{"compound": "RuCoPdNiSi8", "space_group": "Cm", "method": "DFT-PBEsol", "avg. distance from Co to its 8 NNs [Å]": 2.325, "avg. distance from Pd to its 8 NNs [Å]": 2.459}